DFT results

Q: What does PET-MAD-S 1.6 (machine-learned potential) give for the (100) surface of SrCa2F6 (space group I4/mmm) (3.9 Å film)?
A: The surface energy γ is 0.64 J/m².

Q: What does PET-OMAD-S (machine-learned potential) give for the (11-20) surface of Al4AsSb3 (space group R3m) (8.5 Å film)?
A: The surface energy γ is 0.59 J/m².

Task: estimate the rev-vdW-DF2 result for a (100)-oriented surface of Pt2Mo-type VNi2 (space group Immm) (6.2-Å-thick slab) (remark: doubtful: it includes the strain energy of another functional's geometry).
Answer: surface energy γ 2.89 J/m²

Q: What does PET-OMat-S (machine-learned potential) give for a (110)-oriented surface of Na3Bi (trisodium bismuthide) (space group Fm-3m) (8.1-Å-thick slab)?
A: The surface energy γ is 0.33 J/m².

Task: estimate the PBE result for a (110)-oriented surface of CsCl-type ruthenium monoaluminide (10.5-Å-thick slab) (remark: doubtful: it includes the strain energy of another functional's geometry).
Answer: surface energy γ 2.25 J/m²

Task: estimate the PET-OMat-S (machine-learned potential) result for the (11-20) surface of Zn5S4Se (space group R3m) (3.8 Å film).
Answer: surface energy γ 0.27 J/m²

Q: What does EAM (force field) give for a (0001)-oriented surface of hcp elemental iron (space group P6_3/mmc) (5.8-Å-thick slab)?
A: The surface energy γ is 2.27 J/m².
In the lab, Fe (phase not stated) shows a mean surface energy of 2 J/m² (at elevated temperature).

Q: What does PBE+U give for a (110)-oriented surface of anatase titanium(IV) oxide (5.4-Å-thick slab) (remark: doubtful: it includes the strain energy of another functional's geometry)?
A: The surface energy γ is 1.12 J/m².
As measured, TiO2 (anatase, I41/amd) has a mean surface energy of 0.7 J/m².

Q: What does MACE-MPA-0 (machine-learned potential) give for a (11-20)-oriented surface of Mn2BiAs (space group P-6m2) (7.6-Å-thick slab)?
A: The surface energy γ is 0.80 J/m².

Task: estimate the PBE+D3(BJ) result for the (0001) surface of β-Si3N4 (space group P63/m) (5.9 Å film) (remark: doubtful: it includes the strain energy of another functional's geometry).
Answer: surface energy γ 2.93 J/m²
In the lab, Si3N4 (phase not stated) shows a mean surface energy of 1.8 J/m² (powder, clean, not oxidised).

Q: What does r2SCAN give for a (111)-oriented surface of CaCd3 (space group Pm-3m) (5.3-Å-thick slab) (remark: doubtful: it includes the strain energy of another functional's geometry)?
A: The surface energy γ is 0.57 J/m².

Task: estimate the LDA result for a (100)-oriented surface of WGeSi (space group Ibam) (12.0-Å-thick slab) (remark: doubtful: it includes the strain energy of another functional's geometry).
Answer: surface energy γ 2.33 J/m²

Q: What does MACE-MPA-0 (machine-learned potential) give for a (001)-oriented surface of KNiS2 (space group C2/c) (5.1-Å-thick slab)?
A: The surface energy γ is 0.30 J/m².

Task: estimate the PBEsol+D3(BJ) result for a (11-20)-oriented surface of ZnHgTe2 (space group R3m) (9.0-Å-thick slab) (remark: doubtful: it includes the strain energy of another functional's geometry).
Answer: surface energy γ 0.49 J/m²

Task: estimate the PBEsol+SOC result for a (111)-oriented surface of fluorite-type platinum dialuminide (13.6-Å-thick slab) (remark: doubtful: it includes the strain energy of another functional's geometry).
Answer: surface energy γ 1.32 J/m²

Q: What does PBE+rVV10L give for a (100)-oriented surface of TiMo (space group Cmmm) (4.8-Å-thick slab) (remark: doubtful: it includes the strain energy of another functional's geometry)?
A: The surface energy γ is 2.70 J/m².

Q: What does PBE give for a (010)-oriented surface of Lu2YN3 (space group Immm) (9.6-Å-thick slab)?
A: The surface energy γ is 1.08 J/m².

Task: estimate the MACE-MPA-0 (machine-learned potential) result for a (001)-oriented surface of RhNi2Al3 (space group C2/m) (12.4-Å-thick slab).
Answer: surface energy γ 1.46 J/m²

Q: What does PBE give for a (11-20)-oriented surface of WC-type tantalum(IV) carbide (space group P-6m2) (9.2-Å-thick slab)?
A: The surface energy γ is 2.49 J/m².
Measurements on TaC (phase not stated) find a mean surface energy of 1.29 J/m² (1373 K).

Task: estimate the PBEsol result for a (11-20)-oriented surface of Al2AsSb (space group R3m) (18.7-Å-thick slab) (remark: doubtful: it includes the strain energy of another functional's geometry).
Answer: surface energy γ 0.63 J/m²

Task: estimate the r2SCAN result for a (010)-oriented surface of MnCoP (space group Pnma) (3.4-Å-thick slab) (remark: doubtful: it includes the strain energy of another functional's geometry).
Answer: surface energy γ 2.12 J/m²

Q: What does MACE-MPA-0 (machine-learned potential) give for a (11-20)-oriented surface of HfMoCN (space group P3m1) (9.0-Å-thick slab)?
A: The surface energy γ is 2.06 J/m².

Task: estimate the PET-MAD-S 1.6 (machine-learned potential) result for a (001)-oriented surface of V3Si4As2 (space group C222) (19.3-Å-thick slab).
Answer: surface energy γ 1.96 J/m²

Task: estimate the PET-OMAD-S (machine-learned potential) result for a (11-20)-oriented surface of NiAs-type zirconium monotelluride (3.7-Å-thick slab).
Answer: surface energy γ 0.84 J/m²